Calculated properties

transition-state theory on r2SCAN+rVV10 predicts that the reaction GaCH3(g) + H* → GaH(CH3)* (insertion in a surface bond) at a surface P atom on H-covered In<sub>0.5</sub>Ga<sub>0.5</sub>P(001), 2×2 reconstructed (one H per dimer, 1.28 nm² cell) (remark: not checked against measurements; one random arrangement of the alloy) has a log10 of the rate of crossing the barrier in s⁻¹ (from the gas at 1 Torr, per free site, 550 °C) of 4.3, a log10 of the rate of crossing the barrier in s⁻¹ (from the gas at 1 Torr, per free site, 700 °C) of 4.1, a log10 of the rate constant of crossing the barrier in s⁻¹ (from the adsorbed state, 400 °C) of 8.8, a log10 of the rate constant of crossing the barrier in s⁻¹ (from the adsorbed state, 550 °C) of 9.5 and a log10 of the rate constant of crossing the barrier in s⁻¹ (from the adsorbed state, 700 °C) of 9.9.
TASK predicts that oxygen vacancy (V_O) close to the interface between amorphous SiO<sub>2</sub> and amorphous InGaZnO<sub>4</sub> (model 2) (d = 4.4 Å from interface 2 into a-InGaZnO<sub>4</sub>, first shell 1 Ga / 1 In / 1 Zn) (remark: one site in one model; one charge is only metastable; the glass itself may hold the carrier; the defect moves or rebonds away from this site; a nearby site is lower; a lower state of another sort isn't counted; not converged with the cell's size; a lower structure may be missing; the same calculation in HSE06 missed its lab check) has a transition level above valence band of amorphous InGaZnO4 (+2/+1) of 3.35 eV.
r2SCAN+rVV10//rev-vdW-DF2 gives the bond scission of adsorbed CH<sub>2</sub>OH that gives HCHO* and H* on iridium (111) (remark: not checked against measurements) a reaction energy (each species adsorbed separately) of -0.02 eV.
HISS predicts that F on O's site in amorphous In-Ga-Zn oxide (In:Ga:Zn = 1:3:2) (at an O site originally bonded to Ga at 1.87 Å, In at 2.07 Å, In at 2.07 Å, Fermi level at the conduction band minimum, against ½F2 and ½O2) (remark: a learned potential made the glass; not checked against measurements; one site in one model; the ion has left its site, so it's more like an interstitial near a neutral vacancy) has a formation energy (charge -1) of -0.18 eV.
r2SCAN on HSE06 geometries gives the V<sub>Al</sub>-C<sub>Al</sub> complex in alpha-aluminum(III) oxide [R-3c, no. 167] (charge -1, spin 1/2, about C1 symmetry, nucleus: Al with 6 O at 1.80 to 2.05 Å, 1.94 Å from the atom with the most spin) (remark: the isotropic part lacks core polarization) an isotropic ²⁷Al hyperfine coupling a of -16.7 MHz and an axial ²⁷Al hyperfine coupling b (A∥ = a + 2b) of 0.72 MHz.
r2SCAN+rVV10 predicts that a coherently strained Ti film on bare TiN(100) (film thickness of 3 monolayers) has a work function of 4.04 eV, a shortest distance from the first layer to substrate N of 2.05 Å, a magnitude of the top layer's Hirshfeld spin moment per atom of 0.99 μB and a top layer's d-band centre relative to the Fermi level of 1.17 eV.
optB86b-vdW gives monolayer GaSe-type AlS on a polar monolayer of CuInP2S6 (√3×√3 on 1×1 cells, rotated by 30°, the polar layer strained to fit, the polar layer's dipole towards GaSe-type AlS, which lies on its side with the Cu) (remark: not checked against measurements) a conduction band offset (GaSe-type AlS's edge minus the polar layer's) of 0.095 eV and a conduction band edge of GaSe-type AlS relative to the vacuum below the polar layer of -4.761 eV.
LAK on r2SCAN geometries gives an O atom (bonded to 2 In and 1 Ga; 3.89 Å from the defect) at an O vacancy (charge +2; the missing O was bonded to 2 In and 1 Ga; nearest metals Ga at 2.1 Å, In at 2.4 Å, In at 2.7 Å, Ga at 3.0 Å and Ga at 3.4 Å) in a-In-Ga-O (cation ratio In:Ga = 1:2) (remark: such values missed their lab check; a learned potential made the glass) a quadrupole coupling C_Q of ¹⁷O of -4.75 MHz.
ωB97M-V//PBE0-D3(BJ) gives the gas-phase reaction LaCp2(tBu) → LaCp2 + tBu (remark: not checked against measurements) a bond dissociation enthalpy at 298 K of 239.1 kJ/mol, a Gibbs energy of reaction at 298 K and 1 bar of 181 kJ/mol, a Gibbs energy of reaction at 500 K and 1 bar of 141 kJ/mol and a Gibbs energy of reaction at 700 K and 1 bar of 102 kJ/mol.
HSE06 on r2SCAN geometries gives an O atom (bonded to 2 In, 1 Ga and 1 Zn; 3.30 Å from the defect) at an O vacancy holding one H (charge -1; as H on metal; the missing O was bonded to 1 Ga and 3 Zn; nearest metals Zn at 1.8 Å, Zn at 1.9 Å, Zn at 2.0 Å, Ga at 3.0 Å and In at 3.3 Å) in amorphous InGaZnO4 (remark: such values missed their lab check; a learned potential made the glass; it may ionize in a larger cell; metals trap two of the electrons, and in HSE06 such forms are almost never as stable as charge +1) a quadrupole coupling C_Q of ¹⁷O of 1.58 MHz.
PBE0-D3(BJ) on r2SCAN+rVV10 geometries gives the reaction Si-O + HF → Si-F + H-O of one molecule with one Si-O bond in Al<sub>2</sub>SiO<sub>5</sub> in the amorphous state (attack on Si in one SiO4 unit, breaking a representative 1.64 Å bond to the O that bridges 1 Si and 1 Al at 129°) (remark: a learned potential made the glass) a calculated gap of the cell at Γ (before the molecule comes) of 6.47 eV.
r2SCAN+rVV10 gives a free-standing (111) film of 5 cation layers cut from non-polar orthorhombic (Pbcn) HfO2 (indexed on a 4.9 × 5.7 × 5.2 Å cell, with 4 H2O taken up on each face per 48 Å² cell) (remark: not checked against measurements; some molecules are loosely bound and turn easily; sensitive to the arrangement of H; the k-mesh can miss a band edge) an ionisation energy (face with the higher vacuum level) of 7.27 eV, an ionisation energy (face with the lower vacuum level) of 6.85 eV, an electron affinity (face with the higher vacuum level) of 1.90 eV, an electron affinity (face with the lower vacuum level) of 1.48 eV and a calculated band gap (counting any surface states) of 5.37 eV.